First-principles data

LDA gives TaNbC in P2/m an a of 4.910 Å, a lattice constant b of 3.090 Å, a cell length c of 5.350 Å, a calculated density of 11.70 g/cm^3, an average nearest-neighbor distance ⟨dNN⟩ of 2.169 Å and a conventional unit-cell parameter β of 90.11 °.

GGA-PBEsol gives ThSb2 in P4/nmm ((110) plane strained biaxially by +0.75%) an a of 4.374 Å, a cell length c of 9.066 Å, a calculated density of 9.106 g/cm^3, an average nearest-neighbor distance ⟨dNN⟩ of 3.142 Å, a shortest Sb–neighbor distance in the first coordination shell of 3.075 Å and a largest Sb–ligand distance in the first coordination shell of 3.330 Å. In experiments on unstrained ThSb2 (tetragonal, P4/nmm), a = 4.344, c = 9.154 Å.

GGA-PBEsol predicts that In3P2Sb in P3m1 ((0001) plane strained biaxially by +1%) has an a of 4.335 Å, a cell length c of 10.51 Å, a calculated density of 5.128 g/cm^3, an average nearest-neighbor distance ⟨dNN⟩ of 2.588 Å, a shortest P–neighbor distance in the first coordination shell of 2.535 Å and a largest P–ligand distance in the first coordination shell of 2.614 Å.

GGA-PBEsol gives EuMnCoAs2 in I-4m2 (-2.4% axial strain in the [110] direction) an a of 3.880 Å, a cell length c of 10.77 Å, a calculated density of 8.515 g/cm^3, an average nearest-neighbor distance ⟨dNN⟩ of 2.448 Å, a shortest Eu–neighbor distance in the first coordination shell of 3.090 Å and a largest Eu–ligand distance in the first coordination shell of 3.319 Å.

GGA-PBE predicts that ZrTiO4 in P-4m2 (4 GPa) has an a of 3.495 Å, a cell length c of 5.201 Å, a calculated density of 5.308 g/cm^3, an average nearest-neighbor distance ⟨dNN⟩ of 1.987 Å, a shortest Ti–neighbor distance in the first coordination shell of 1.958 Å and a largest Ti–ligand distance in the first coordination shell of 1.958 Å. Measurements on ZrTiO4 (orthorhombic, Pbcn) at ambient pressure find a density of 5.15 g/cm³ (theoretical density from unit cell).

PBE+D3(BJ) predicts that MoWS4 in P-6m2 (-0.5% biaxial strain in the (0001) plane) has an a of 3.136 Å, a cell length c of 12.14 Å, a calculated density of 6.555 g/cm^3, an average nearest-neighbor distance ⟨dNN⟩ of 2.400 Å, a shortest W–neighbor distance in the first coordination shell of 2.404 Å and a largest W–ligand distance in the first coordination shell of 2.404 Å.

GGA-PBEsol gives Li2CuN in P3m1 (+4.5% axial strain in the [11-20] direction) an a of 3.633 Å, a cell length c of 7.485 Å, a calculated density of 3.458 g/cm^3, an average nearest-neighbor distance ⟨dNN⟩ of 1.960 Å, a shortest Li–neighbor distance in the first coordination shell of 1.886 Å and a largest Li–ligand distance in the first coordination shell of 2.521 Å.

GGA-PBE predicts that W2MoO9 in P-3m1 has an a of 5.416 Å, a cell length c of 6.632 Å, a calculated density of 5.990 g/cm^3 and an average nearest-neighbor distance ⟨dNN⟩ of 1.913 Å.

PBE+D3(BJ) gives InGaSSe in P-6m2 an a of 3.823 Å, a cell length c of 16.00 Å, a calculated density of 4.847 g/cm^3 and an average nearest-neighbor distance ⟨dNN⟩ of 2.495 Å.

GGA-PBEsol gives AlBN2 in P3m1 (-2% axial strain in the [11-20] direction) an a of 2.857 Å, a cell length c of 4.685 Å, a calculated density of 3.349 g/cm^3, an average nearest-neighbor distance ⟨dNN⟩ of 1.632 Å, a shortest N–neighbor distance in the first coordination shell of 1.516 Å and a largest N–ligand distance in the first coordination shell of 1.894 Å.

GGA-PBE predicts that HfZr2TiN4 in Pmm2 (-1.5% axial strain in the [100] direction) has an a of 3.138 Å, a lattice constant b of 4.524 Å, a cell length c of 6.414 Å, a calculated density of 8.477 g/cm^3, an average nearest-neighbor distance ⟨dNN⟩ of 2.212 Å and a shortest Ti–neighbor distance in the first coordination shell of 2.177 Å.

PBE+U predicts that Gd2Rh12As7 in P-3 has an a of 9.971 Å and a cell length c of 3.940 Å.

r²SCAN predicts that MgInAlO4 in Imma has an a of 5.917 Å, a lattice constant b of 6.127 Å, a cell length c of 8.596 Å, a calculated density of 4.904 g/cm^3, an average nearest-neighbor distance ⟨dNN⟩ of 1.973 Å and a shortest Al–neighbor distance in the first coordination shell of 1.912 Å.

GGA-PBEsol gives MnRhNiSn in F-43m (15 GPa) an a of 5.963 Å, a calculated density of 10.50 g/cm^3 and an average nearest-neighbor distance ⟨dNN⟩ of 2.582 Å.

GGA-PBE predicts that TbNi2Al3 in P6/mmm has an a of 9.026 Å and a cell length c of 4.073 Å. In the lab, it shows a = 8.93, c = 3.972 Å (HoNi2.6Ga2.4 type).

r²SCAN gives Ti3VSi4 in Pmmm an a of 3.526 Å, a lattice constant b of 4.222 Å, a cell length c of 7.538 Å, a calculated density of 4.540 g/cm^3 and an average nearest-neighbor distance ⟨dNN⟩ of 2.568 Å.